[HSE06] In₂H₂O₂SeS [Pm] (remark: doubtful: it includes the strain energy of another functional's geometry): mixing energy relative to InHOSe and InHOS in the P21/m structure = 4.893 meV atom⁻¹